{"compound": "BaAg2SiSe2Te2", "space_group": "Fmm2", "system": "(110) surface, 10.9 Å film", "method": "DFT (r2SCAN)", "surface energy [J/m²]": 0.23}